Calculated properties

Task: estimate the HSE06 hybrid DFT result for an Ir atom occupying an Y lattice site in rhombohedral yttrium oxide fluoride.
Answer: emission linewidth at 300 K for electron capture by the 0 charge state 0.77 eV

Task: estimate the DD-RSH-CAM result for Nb on Zn's site in zinc-blende ZnS [F-43m].
Answer: emission linewidth at 300 K for electron capture by the +2 charge state 0.36 eV

Task: estimate the HSE06 hybrid DFT result for Sc on Si's site in Si2CN4 [Aea2] (remark: not checked against measurements).
Answer: emission linewidth at 300 K for electron capture by the 0 charge state 0.54 eV

Q: What does DD-RSH-CAM give for a Na atom occupying a Zn lattice site in MgSe$_4$Zn$_3$ [P$\bar{4}$3m, no. 215] (an ordered alloy) (remark: a lower state may be missing; a charge may not be stable; this method missed its lab check on levels)?
A: The emission linewidth at 300 K for electron capture by the 0 charge state is 0.37 eV.

Task: estimate the HSE06 hybrid DFT result for a Pb atom occupying an Al lattice site in Al$_8$As$_7$Sb [F$\bar{4}$3m, no. 216] (an ordered alloy, on the 16e site with 4 As neighbours at a mean 2.48 Å) (remark: this method missed its lab check on levels).
Answer: spectral width of the emission at T = 300 K (h⁺ capture, initial q = 0) 0.25 eV

Q: What does DD-RSH-CAM give for Fe on La's site in hexagonal La2O3 [P-3m1] (remark: this method missed its lab check on levels)?
A: The spectral width of the emission at T = 300 K (h⁺ capture, initial q = -1) is 0.85 eV.

Task: estimate the HSE06 hybrid DFT result for a Rh atom occupying a Mg lattice site in MgSe$_2$Zn [P$\bar{4}$m2, no. 115] (an ordered alloy).
Answer: spectral width of the emission at T = 300 K (h⁺ capture, initial q = -1) 0.35 eV

Task: estimate the HSE06 hybrid DFT result for interstitial Pt in luzonite AlAs$_4$Ga$_3$ (an ordered alloy) (remark: a lower state may be missing; this method missed its lab check on levels).
Answer: emission linewidth at 300 K for electron capture by the +1 charge state 0.24 eV

Q: What does HSE06 hybrid DFT give for Ba on Ga's site in alpha-Ga2O3 [R-3c] (remark: not checked against measurements)?
A: The emission linewidth at 300 K for electron capture by the 0 charge state is 0.75 eV.

Task: estimate the HSE06 hybrid DFT result for an Au atom occupying a Hf lattice site in hafnium zirconate [P2$_1$, no. 4] (an ordered alloy).
Answer: spectral width of the emission at T = 300 K (h⁺ capture, initial q = -2) 0.71 eV

Q: What does HSE06 hybrid DFT give for an Ag atom occupying a Zn lattice site in MgO$_2$Zn [Pmc2$_1$, no. 26] (an ordered alloy)?
A: The emission linewidth at 300 K for electron capture by the 0 charge state is 0.63 eV.

Task: estimate the DD-RSH-CAM result for Sc on Pb's site in tetragonal PbTiO3 [P4mm] (remark: this method missed its lab check on levels).
Answer: spectral width of the emission at T = 300 K (h⁺ capture, initial q = 0) 0.73 eV

Q: What does DD-RSH-CAM give for a Ca atom occupying a Zr lattice site in zircon-type ZrSiO$_4$ (remark: a charge may not be stable)?
A: The emission linewidth at 300 K for electron capture by the -1 charge state is 0.86 eV.

Q: What does DD-RSH-CAM give for an I atom occupying a Se lattice site in 2H-molybdenum(IV) selenide (remark: not converged with the cell's size; this method missed its lab check on levels)?
A: The spectral width of the emission at T = 300 K (h⁺ capture, initial q = 0) is 0.19 eV.

Task: estimate the DD-RSH-CAM result for a Re atom occupying a Zn lattice site in zinc-blende ZnSe.
Answer: emission linewidth at 300 K for electron capture by the +2 charge state 0.27 eV

Task: estimate the HSE06 hybrid DFT result for Au on Ti's site in rhombohedral BaTiO3 [R3m].
Answer: spectral width of the emission at T = 300 K (h⁺ capture, initial q = -2) 0.69 eV

Q: What does DD-RSH-CAM give for an Ir atom occupying an In lattice site in AlAs$_4$In$_3$ [P$\bar{4}$3m, no. 215] (an ordered alloy)?
A: The emission linewidth at 300 K for electron capture by the +1 charge state is 0.25 eV.

Q: What does DD-RSH-CAM give for a Bi atom occupying an In lattice site in AlInP$_2$ [P$\bar{4}$m2, no. 115]?
A: The emission linewidth at 300 K for electron capture by the +1 charge state is 0.25 eV.

Task: estimate the HSE06 hybrid DFT result for Cd on B's site in zinc-blende BP [F-43m] (remark: not converged with the cell's size; not checked against measurements).
Answer: emission linewidth at 300 K for electron capture by the 0 charge state 0.25 eV

Task: estimate the DD-RSH-CAM result for a Sr atom occupying a Hf lattice site in hafnium orthosilicate [I4$_1$/amd, no. 141] (remark: a charge may not be stable).
Answer: emission linewidth at 300 K for electron capture by the -1 charge state 0.86 eV

Q: What does DD-RSH-CAM give for interstitial Ag in CaF2 [Fm-3m] (remark: a lower state may be missing; the carriers may be the host's own; a charge may not be stable; this method missed its lab check on levels)?
A: The emission linewidth at 300 K for electron capture by the +2 charge state is 0.96 eV.

Task: estimate the HSE06 hybrid DFT result for a B atom occupying an In lattice site in Al$_7$InN$_8$ [Cm, no. 8] (an ordered alloy).
Answer: emission linewidth at 300 K for electron capture by the +1 charge state 0.73 eV

Q: What does DD-RSH-CAM give for a K atom occupying an In lattice site in Al$_3$InP$_4$ [P$\bar{4}$3m, no. 215] (an ordered alloy)?
A: The emission linewidth at 300 K for electron capture by the 0 charge state is 0.27 eV.

Q: What does HSE06 hybrid DFT give for Ir on Te's site in alpha-TeO2 [P41212]?
A: The emission linewidth at 300 K for electron capture by the 0 charge state is 0.67 eV.